First-principles data

[rev-vdW-DF2] Al(CH3CH(CH2)CH3)F(ad) dissociation to Al(CH3CH(CH2)CH3)(ad) + F(ad) over CoAl(110) (Al/Co termination) (remark: this method missed its lab check): forward activation barrier from the adsorbed reactant = 0.61 eV
[r2SCAN on r2SCAN+rVV10 geometries] non-crystalline Ta2O5, one H2O molecule (remark: not checked against measurements; a learned potential made the glass; for the intact gas, which may also react with the glass): binding energy at the deepest site in the host (free gas as zero, negative if bound, median across 5 cells) = -0.82 eV